compound; case; functional; remark; IR intensity increase ΔI per cell, as one line of the same peak height [km/mol]
(2×1) reconstruction of clean Si(001); gain peak (mostly the antisymmetric Ge-H stretch of GeH3 bonded to Ge) in the infrared difference spectrum (after less before, reacting groups only, field normal to the surface, 20 cm-1 line width) of the step GeH4(g) → GeH3* + H* (at neighbouring atoms of two dimers in one row (bare Ge and bare Ge)), 2.4 nm² cell; r2SCAN+rVV10; "not checked against measurements; the product may have lower forms"; 12
clean Ru(0001); gain peak (mostly the antisymmetric deformation of CH3 bonded to Pt) in the infrared difference spectrum (after less before, reacting groups only, field normal to the surface, 20 cm-1 line width) of the step Pt(MeCp)Me3 → C9H15Pt* + H* (Pt(MeCp)Me3 dissociates at a C-H bond of the ring's methyl), 1.0 nm² cell; r2SCAN+rVV10; "not checked against measurements; the product may have lower forms"; 6.9
SiO2 (amorphous, surface OH: 4.1 nm⁻²); gain peak (mostly the O-H stretch of OH bonded to Hf) in the infrared difference spectrum (after less before, reacting groups only, field normal to the surface, 20 cm-1 line width) of the step (O)2HfCl2* + H2O → (O)2HfCl(OH)* + HCl (earlier: HfCl4 binds at O-H and loses Cl as HCl, then the grafted group loses Cl as HCl to another O-H), 1.5 nm² cell; r2SCAN+rVV10; "not checked against measurements; one small patch, and a learned potential made the glass; the product may have lower forms"; 74
clean Mo(110); gain peak (mostly the symmetric stretch of H bonded to Mo and Si) in the infrared difference spectrum (after less before, reacting groups only, field normal to the surface, 20 cm-1 line width) of the step SiH2Cl* → SiH2* + Cl* (earlier: SiH2Cl2 dissociates at its bond to Cl), 1.1 nm² cell; r2SCAN+rVV10; "not checked against measurements; the product may have lower forms"; 8.2
aminated monoclinic HfO2(001) with 3.8 bridging NH2 and 3.8 bridging OH per nm²; gain peak (mostly the N-H stretch of weakly hydrogen-bonded NH bonded to two Hf and Si) in the infrared difference spectrum (after less before, reacting groups only, field normal to the surface, 20 cm-1 line width) of the step N-H* + SiMe3(NMe2) → N-SiMe3* + HNMe2, 1.1 nm² cell; r2SCAN+rVV10; "not checked against measurements; the product may have lower forms"; 3.2
β-Si3N4(0001) with 6.0 NH2 and 6.0 NH per nm²; gain peak (mostly the symmetric N-H stretch of hydrogen-bonded NH2 bonded to Si) in the infrared difference spectrum (after less before, reacting groups only, field normal to the surface, 20 cm-1 line width) of the step N-H* + Si(nPr)(OMe)3 → N-Si(nPr)(OMe)2* + MeOH, 1.5 nm² cell; r2SCAN+rVV10; "not checked against measurements; the product may have lower forms"; 17
(111) surface of MgO, hydroxylated with 13.1 bridging OH per nm²; gain peak (mostly the symmetric C-H stretch of CH3 bonded to N) in the infrared difference spectrum (after less before, reacting groups only, field normal to the surface, 20 cm-1 line width) of the step O-H* + Hf(NMe2)4 → O-Hf(NMe2)3* + HNMe2, 0.9 nm² cell; r2SCAN+rVV10; "not checked against measurements; the product may have lower forms"; 44
hydroxylated α-Al2O3(0001) surface with 15.3 bridging OH groups per nm²; "gain peak (mostly the twist of CH2 bonded to two C; the higher in wavenumber of 2 such) in the infrared difference spectrum (after less before, reacting groups only, field normal to the surface, 20 cm-1 line width) of the step Ru(chd)(CO)3 → Ru(chd)(CO)2* + CO (chd = 1,3-cyclohexadiene), 1.4 nm² cell"; r2SCAN+rVV10; "not checked against measurements; the product may have lower forms"; 1.5
bare GaN(10-10); gain peak (mostly the antisymmetric deformation of CH3 bonded to N) in the infrared difference spectrum (after less before, reacting groups only, field normal to the surface, 20 cm-1 line width) of the step SiMe3(NMe2) → SiMe3* + NMe2*, 1.0 nm² cell; r2SCAN+rVV10; "not checked against measurements; the product may have lower forms"; 2.6